DFT results

O on C's site with added H near the interface of nitrided SiO2 on the polar faces of 4H-SiC, 0.9 Å into the 4H-SiC from interface 1, the Si face, (0001), of 4H-SiC against nitrided SiO2 | HISS (remark: one site in one model; not checked against measurements) | passivation energy (negative if exothermic) relative to molecular H₂, for E_F at the 4H-SiC mid-gap -0.19 eV
N_O with added H near the a-SiO₂/a-InGaZnO₄ interface, 6.3 Å deep in a-InGaZnO₄, measured from interface 2 | r2SCAN (remark: one site in one model; includes a wider rearrangement of the stack; an unsure charge correction; its depth differs with its charge; the passivant doesn't stay bonded at the defect; not checked against measurements) | passivation reaction energy at the midgap Fermi level of amorphous InGaZnO₄, chemical potential set by H₂ molecules (negative if exothermic) -1.73 eV